Formula, Space group, Method, Formation energy [eV atom⁻¹]
Sc6IrTe2, #189, r²SCAN, -0.91
ThMg2Sn2, #164, r2SCAN+rVV10, -0.43
Hf17Pd17Sn16H4, #82, r²SCAN, -0.69
La2GeSiSe, #160, r2SCAN+rVV10, -1.39